| formula | space group | system | theory | remark | result |
|---|---|---|---|---|---|
| PbZrO₃ (lead(II) zirconate) | Imma, No. 74 | holes | HSE06 + spin-orbit coupling | - | Seebeck coefficient (1e+18 cm⁻³ doping, 300 K) 515 μV K⁻¹; Seebeck coefficient (1e+19 cm⁻³ doping, 300 K) 319 μV K⁻¹; Seebeck coefficient (1e+20 cm⁻³ doping, 300 K) 144 μV K⁻¹; Seebeck coefficient (1e+21 cm⁻³ doping, 300 K) 53 μV K⁻¹ |
| Pb5ZrTi4O15 | Cmm2 | holes | r2SCAN + spin-orbit coupling | - | Seebeck coefficient (1e+18 cm⁻³ doping, 300 K) 490 μV K⁻¹; Seebeck coefficient (1e+19 cm⁻³ doping, 300 K) 293 μV K⁻¹; Seebeck coefficient (1e+20 cm⁻³ doping, 300 K) 112 μV K⁻¹; Seebeck coefficient (1e+21 cm⁻³ doping, 300 K) 25 μV K⁻¹ |
| ZnGe(PO₄)₂ | C2/m, No. 12 | electron transport | r2SCAN + spin-orbit coupling | - | Seebeck coefficient (1e+18 cm⁻³ doping, 300 K) -390 μV K⁻¹; Seebeck coefficient (1e+19 cm⁻³ doping, 300 K) -200 μV K⁻¹; Seebeck coefficient (1e+20 cm⁻³ doping, 300 K) -62 μV K⁻¹ |
| C₄H₇ClN₂Na₂O₄S | Imma, No. 74 | holes | r2SCAN + spin-orbit coupling | - | Seebeck coefficient (1e+18 cm⁻³ doping, 300 K) 660 μV K⁻¹; Seebeck coefficient (1e+19 cm⁻³ doping, 300 K) 461 μV K⁻¹; Seebeck coefficient (1e+20 cm⁻³ doping, 300 K) 263 μV K⁻¹; Seebeck coefficient (1e+21 cm⁻³ doping, 300 K) 70 μV K⁻¹ |
| Ba₂Bi₂S₅ | C2/m, No. 12 | holes | HSE06 + spin-orbit coupling | - | Seebeck coefficient (1e+18 cm⁻³ doping, 300 K) 509 μV K⁻¹; Seebeck coefficient (1e+19 cm⁻³ doping, 300 K) 312 μV K⁻¹; Seebeck coefficient (1e+20 cm⁻³ doping, 300 K) 128 μV K⁻¹; Seebeck coefficient (1e+21 cm⁻³ doping, 300 K) 76 μV K⁻¹ |
| Ca₂Mg₂GeSi | P4mm, No. 99 | electron transport | HSE06 + spin-orbit coupling | - | Seebeck coefficient (1e+18 cm⁻³ doping, 300 K) -521 μV K⁻¹; Seebeck coefficient (1e+19 cm⁻³ doping, 300 K) -325 μV K⁻¹; Seebeck coefficient (1e+20 cm⁻³ doping, 300 K) -143 μV K⁻¹; Seebeck coefficient (1e+21 cm⁻³ doping, 300 K) -45 μV K⁻¹ |
| Sr₃CaHf₄O₁₂ | Pm, No. 6 | holes | r2SCAN + spin-orbit coupling | - | Seebeck coefficient (1e+18 cm⁻³ doping, 300 K) 707 μV K⁻¹; Seebeck coefficient (1e+19 cm⁻³ doping, 300 K) 510 μV K⁻¹; Seebeck coefficient (1e+20 cm⁻³ doping, 300 K) 322 μV K⁻¹; Seebeck coefficient (1e+21 cm⁻³ doping, 300 K) 166 μV K⁻¹ |
| Ag₂HgSiS₄ | I-42m, No. 121 | electron transport | r2SCAN + spin-orbit coupling | The undoped crystal's own electrons and holes change the coefficient by 10 μV/K or more up to 10¹⁸ per cm³ at 900 K, and the second set's often at heavier doping and lower temperature too. Those values hang on the gap, and on giving electrons and holes the same relaxation time. r2SCAN usually makes a gap too narrow. HSE06 gives these bands a gap of 1.53 eV | Seebeck coefficient (1e+18 cm⁻³ doping, 300 K) -288 μV K⁻¹; Seebeck coefficient (1e+19 cm⁻³ doping, 300 K) -119 μV K⁻¹; Seebeck coefficient (1e+20 cm⁻³ doping, 300 K) -34 μV K⁻¹ |
| BaSrZnP₂ | Cmc2₁, No. 36 | holes | r2SCAN + spin-orbit coupling | The undoped crystal's own electrons and holes change the coefficient by 10 μV/K or more up to 10¹⁸ per cm³ at 900 K, and the second set's often at heavier doping and lower temperature too. Those values hang on the gap, and on giving electrons and holes the same relaxation time. r2SCAN usually makes a gap too narrow. HSE06 gives these bands a gap of 1.28 eV | Seebeck coefficient (1e+18 cm⁻³ doping, 300 K) 419 μV K⁻¹; Seebeck coefficient (1e+19 cm⁻³ doping, 300 K) 230 μV K⁻¹; Seebeck coefficient (1e+20 cm⁻³ doping, 300 K) 100 μV K⁻¹; Seebeck coefficient (1e+21 cm⁻³ doping, 300 K) 48 μV K⁻¹ |
| beta-Y2Si2O7 | C2/m | holes | HSE06 + spin-orbit coupling | - | Seebeck coefficient (1e+18 cm⁻³ doping, 300 K) 687 μV K⁻¹; Seebeck coefficient (1e+19 cm⁻³ doping, 300 K) 489 μV K⁻¹; Seebeck coefficient (1e+20 cm⁻³ doping, 300 K) 294 μV K⁻¹; Seebeck coefficient (1e+21 cm⁻³ doping, 300 K) 123 μV K⁻¹ |
| InGa₂AlO₆ | C2/c, No. 15 | electron transport | r2SCAN + spin-orbit coupling | - | Seebeck coefficient (1e+18 cm⁻³ doping, 300 K) -334 μV K⁻¹; Seebeck coefficient (1e+19 cm⁻³ doping, 300 K) -152 μV K⁻¹; Seebeck coefficient (1e+20 cm⁻³ doping, 300 K) -42 μV K⁻¹ |
| Li2O2 | C2/m | electrons | r2SCAN + spin-orbit coupling | - | Seebeck coefficient (1e+18 cm⁻³ doping, 300 K) -576 μV K⁻¹; Seebeck coefficient (1e+19 cm⁻³ doping, 300 K) -379 μV K⁻¹; Seebeck coefficient (1e+20 cm⁻³ doping, 300 K) -189 μV K⁻¹; Seebeck coefficient (1e+21 cm⁻³ doping, 300 K) -52 μV K⁻¹ |
| Zn3In2F8 | C2/m | holes | HSE06 + spin-orbit coupling | - | Seebeck coefficient (1e+18 cm⁻³ doping, 300 K) 593 μV K⁻¹; Seebeck coefficient (1e+19 cm⁻³ doping, 300 K) 395 μV K⁻¹; Seebeck coefficient (1e+20 cm⁻³ doping, 300 K) 201 μV K⁻¹; Seebeck coefficient (1e+21 cm⁻³ doping, 300 K) 54 μV K⁻¹ |
| Li₂SeO₄·H₂O | P2₁, No. 4 | electron transport | r2SCAN + spin-orbit coupling | - | Seebeck coefficient (1e+18 cm⁻³ doping, 300 K) -448 μV K⁻¹; Seebeck coefficient (1e+19 cm⁻³ doping, 300 K) -255 μV K⁻¹; Seebeck coefficient (1e+20 cm⁻³ doping, 300 K) -94 μV K⁻¹; Seebeck coefficient (1e+21 cm⁻³ doping, 300 K) -20 μV K⁻¹ |
| Cs2Li3I5 | C2/m | electrons | r2SCAN + spin-orbit coupling | - | Seebeck coefficient (1e+18 cm⁻³ doping, 300 K) -465 μV K⁻¹; Seebeck coefficient (1e+19 cm⁻³ doping, 300 K) -272 μV K⁻¹; Seebeck coefficient (1e+20 cm⁻³ doping, 300 K) -108 μV K⁻¹; Seebeck coefficient (1e+21 cm⁻³ doping, 300 K) -16 μV K⁻¹ |
| InTaO4 | Cmmm | holes | HSE06 + spin-orbit coupling | - | Seebeck coefficient (1e+18 cm⁻³ doping, 300 K) 577 μV K⁻¹; Seebeck coefficient (1e+19 cm⁻³ doping, 300 K) 380 μV K⁻¹; Seebeck coefficient (1e+20 cm⁻³ doping, 300 K) 192 μV K⁻¹; Seebeck coefficient (1e+21 cm⁻³ doping, 300 K) 70 μV K⁻¹ |
| HoCuPb | P6₃mc, No. 186 | electron transport | HSE06 hybrid DFT | - | Seebeck coefficient (1e+18 cm⁻³ doping, 300 K) -10 μV K⁻¹; Seebeck coefficient (1e+19 cm⁻³ doping, 300 K) -10 μV K⁻¹; Seebeck coefficient (1e+20 cm⁻³ doping, 300 K) -10 μV K⁻¹; Seebeck coefficient (1e+21 cm⁻³ doping, 300 K) -11 μV K⁻¹ |
| ottemannite ditin trisulfide | Pnma, No. 62 | electron transport | HSE06 + spin-orbit coupling | - | Seebeck coefficient (1e+18 cm⁻³ doping, 300 K) -612 μV K⁻¹; Seebeck coefficient (1e+19 cm⁻³ doping, 300 K) -413 μV K⁻¹; Seebeck coefficient (1e+20 cm⁻³ doping, 300 K) -217 μV K⁻¹; Seebeck coefficient (1e+21 cm⁻³ doping, 300 K) -52 μV K⁻¹ |
| chalcopyrite magnesium silicon nitride | - | electron transport | HSE06 + spin-orbit coupling | - | Seebeck coefficient (1e+18 cm⁻³ doping, 300 K) -379 μV K⁻¹; Seebeck coefficient (1e+19 cm⁻³ doping, 300 K) -191 μV K⁻¹; Seebeck coefficient (1e+20 cm⁻³ doping, 300 K) -57 μV K⁻¹ |
| Sr2CaWO6 | P21/c | holes | HSE06 + spin-orbit coupling | The holes are so heavy that they may hop rather than move in bands, which the calculation assumes | Seebeck coefficient (1e+18 cm⁻³ doping, 300 K) 821 μV K⁻¹; Seebeck coefficient (1e+19 cm⁻³ doping, 300 K) 622 μV K⁻¹; Seebeck coefficient (1e+20 cm⁻³ doping, 300 K) 424 μV K⁻¹; Seebeck coefficient (1e+21 cm⁻³ doping, 300 K) 225 μV K⁻¹ |
| scheelite-type calcium molybdenum oxide | I4₁/a, No. 88 | holes | r2SCAN + spin-orbit coupling | - | Seebeck coefficient (1e+18 cm⁻³ doping, 300 K) 735 μV K⁻¹; Seebeck coefficient (1e+19 cm⁻³ doping, 300 K) 537 μV K⁻¹; Seebeck coefficient (1e+20 cm⁻³ doping, 300 K) 342 μV K⁻¹; Seebeck coefficient (1e+21 cm⁻³ doping, 300 K) 164 μV K⁻¹ |
| AgZr₂(PO₄)₃ (silver zirconium phosphate) | R-3c, No. 167 | holes | r2SCAN + spin-orbit coupling | The holes are so heavy that they may hop rather than move in bands, which the calculation assumes | Seebeck coefficient (1e+18 cm⁻³ doping, 300 K) 695 μV K⁻¹; Seebeck coefficient (1e+19 cm⁻³ doping, 300 K) 497 μV K⁻¹; Seebeck coefficient (1e+20 cm⁻³ doping, 300 K) 303 μV K⁻¹; Seebeck coefficient (1e+21 cm⁻³ doping, 300 K) 135 μV K⁻¹ |
| SrZn(OH)4·H2O | P-1 | electrons | HSE06 + spin-orbit coupling | - | Seebeck coefficient (1e+18 cm⁻³ doping, 300 K) -395 μV K⁻¹; Seebeck coefficient (1e+19 cm⁻³ doping, 300 K) -205 μV K⁻¹; Seebeck coefficient (1e+20 cm⁻³ doping, 300 K) -65 μV K⁻¹ |
| SnGeS₃ | P2₁/c, No. 14 | electron transport | r2SCAN + spin-orbit coupling | - | Seebeck coefficient (1e+18 cm⁻³ doping, 300 K) -554 μV K⁻¹; Seebeck coefficient (1e+19 cm⁻³ doping, 300 K) -358 μV K⁻¹; Seebeck coefficient (1e+20 cm⁻³ doping, 300 K) -188 μV K⁻¹; Seebeck coefficient (1e+21 cm⁻³ doping, 300 K) -71 μV K⁻¹ |